DFT results

r²SCAN+rVV10 run on InGaSe3 (Cmc2_1) finished: theoretical minimum direct band gap = 0.61 eV
DFT (PBEsol) run on Na2Al4O7 (P-1) (remark: without LO-TO splitting) finished: highest phonon wavenumber at q = 0 (without LO–TO splitting) = 960 cm-1
r²SCAN+U run on MgCrRhO4 (Imma) finished: mean atomic volume = 10.7 Å3/atom
r2SCAN meta-GGA run on Sc4CON2 (P4/mmm), spin-orbit: if heavy finished: ω_log (r2SCAN, with any SOC correction) = 48.1 meV, λep⟨(ħω)²⟩ in r²SCAN, including any correction for spin–orbit coupling = 691 meV²
r²SCAN+rVV10 run on Bi2As (Imma), (031) surface finished: work function = 4.35 eV
Meep, on r²SCAN+rVV10 with the gap of HSE06 run on 2H-MoSe2 (P63/mmc) finished: wire-grid extinction ratio (ER) at λ = 365 nm = 42.6 dB, wire-grid polarizer transmittance at 365 nm = 61 %
r2SCAN meta-GGA run on γ-Li2BeSiO4 finished: lattice thermal conductivity along the a axis at 300 K from the Boltzmann transport equation with r2SCAN = 13.49 W/(m K), BTE-calculated b-direction phonon thermal conductivity κph at 300 K in r2SCAN = 12.60 W/(m K), lattice thermal conductivity along the c axis at 300 K (BTE, r2SCAN) = 17.11 W/(m K), phonon mean-free-path at a normalised accumulated thermal conductivity of 0.5 at 300 K (Peierls–Boltzmann equation, r²SCAN) = 74.1 nm, mean κ_lat at 300 K with no phonon–isotope scattering (r2SCAN phonon BTE) = 14.52 W/(m K), four-phonon scattering fraction for heat-carrying modes at 300 K from the Boltzmann transport equation with r2SCAN = 4.7 %
HSE06 hybrid DFT run on SnAs (P6_3/mmc) finished: theoretical minimum direct band gap = 0.42 eV
r2SCAN meta-GGA run on MgAl2O4 (Imma), temperature: 300, grain: 20 finished: r2SCAN Boltzmann-transport lattice thermal conductivity κl along the best-conducting direction at 300 K = 47.91 W/(m K), mean κ_lat at 300 K with no phonon–isotope scattering (r2SCAN phonon BTE) = 48.17 W/(m K), four-phonon scattering fraction for heat-carrying modes at 300 K from the Boltzmann transport equation with r2SCAN = 3.0 %, phonon mean-free-path at a normalised accumulated thermal conductivity of 0.5 at 300 K (Peierls–Boltzmann equation, r²SCAN) = 104.4 nm, lattice thermal conductivity along the a axis at 300 K from the Boltzmann transport equation with r2SCAN = 46.27 W/(m K), BTE-calculated b-direction phonon thermal conductivity κph at 300 K in r2SCAN = 47.78 W/(m K) [observed: MgAl2O4 (spinel, Fd-3m): thermal conductivity = 15.1 W/(m K) (ceramic)]
r2SCAN meta-GGA run on Ag2ZrV5Te8 (P-1) finished: mean atomic volume = 25.3 Å3/atom
r2SCAN meta-GGA run on Re4Al3 (I4/mmm) finished: mean atomic volume = 14.2 Å3/atom
HSE06 hybrid DFT run on Al6TeO12 (P-1) finished: E_f = -2.68 eV atom⁻¹